At the DFT-r2SCAN level, an isolated Co impurity in tetragonal Fe2B in I4/mcm (remark: it replaces Fe; with a chemical potential of -0.19 eV for the replaced atom) shows a ΔH_sol (elemental solute reference) of -0.14 eV.